Computed values

According to r2SCAN+U, rhombohedral In2CeCsBr6 (space group #146) has a Bader volume averaged over Cs sites of 40.3 Å3, a Bader volume averaged over Ce sites of 21.6 Å3, a Bader volume averaged over In sites of 33.5 Å3 and a Bader volume averaged over Br sites of 43.9 Å3.

According to r2SCAN+rVV10, orthorhombic HfCuRbTe2S (space group #63) has a Bader volume averaged over Rb sites of 26.5 Å3, a Bader volume averaged over Cu sites of 13.8 Å3, a Bader volume averaged over Hf sites of 14.1 Å3, a Bader volume averaged over Te sites of 39.9 Å3 and a Bader volume averaged over S sites of 25.9 Å3.

At the r²SCAN level, trigonal CaSiTeO6 (space group #149) shows a Bader volume averaged over Ca sites of 12.2 Å3, a Bader volume averaged over Si sites of 2.6 Å3, a Bader volume averaged over Te sites of 8.5 Å3 and a Bader volume averaged over O sites of 13.9 Å3.

According to r²SCAN, Ca2Rh3IrSb4 (space group P-4m2) has a Bader volume averaged over Ca sites of 14.4 Å3, a Bader volume averaged over Rh sites of 22.2 Å3, a Bader volume averaged over Ir sites of 24.5 Å3 and a Bader volume averaged over Sb sites of 23.0 Å3.

According to r²SCAN, PrGa (space group Cmcm) has a Bader volume averaged over Pr sites of 25.1 Å3 and a Bader volume averaged over Ga sites of 28.9 Å3.

At the r²SCAN level, tetragonal Ru2CoHfB (space group #123) shows a Bader volume averaged over Hf sites of 12.7 Å3, a Bader volume averaged over Co sites of 12.1 Å3, a Bader volume averaged over Ru sites of 16.8 Å3 and a Bader volume averaged over B sites of 6.8 Å3.

According to r²SCAN, Ca4ZnO5 (space group I4) has a Bader volume averaged over Ca sites of 11.3 Å3, a Bader volume averaged over Zn sites of 10.7 Å3 and a Bader volume averaged over O sites of 14.8 Å3.

At the r²SCAN level, tetragonal Au6MgGe (space group #123) shows a Bader volume averaged over Mg sites of 5.6 Å3, a Bader volume averaged over Au sites of 19.9 Å3 and a Bader volume averaged over Ge sites of 15.6 Å3.

At the r2SCAN+rVV10 level, Mg3(PO4)2·8H2O (space group C2/c) shows a Bader volume averaged over Mg sites of 4.6 Å3, a Bader volume averaged over H sites of 1.7 Å3, a Bader volume averaged over P sites of 2.7 Å3 and a Bader volume averaged over O sites of 15.7 Å3.

According to r2SCAN+rVV10, rhombohedral RuAg2TlCl6 (space group #148) has a Bader volume averaged over Tl sites of 31.6 Å3, a Bader volume averaged over Ag sites of 18.8 Å3, a Bader volume averaged over Ru sites of 13.3 Å3 and a Bader volume averaged over Cl sites of 27.8 Å3.

At the r²SCAN level, tetragonal CuPtNiFe (space group #119) shows a Bader volume averaged over Fe sites of 10.0 Å3, a Bader volume averaged over Ni sites of 11.2 Å3, a Bader volume averaged over Pt sites of 17.9 Å3 and a Bader volume averaged over Cu sites of 10.7 Å3.

According to r²SCAN, cubic GaPdIrMg (space group #216) has a Bader volume averaged over Mg sites of 4.8 Å3, a Bader volume averaged over Ir sites of 22.8 Å3, a Bader volume averaged over Pd sites of 18.2 Å3 and a Bader volume averaged over Ga sites of 11.8 Å3.